According to r2SCAN+D3(BJ)-ATM, Ge1 S1 Se1 (P3m1) has a lowest optical phonon at the zone centre (negative if imaginary) of 149.5 cm⁻¹.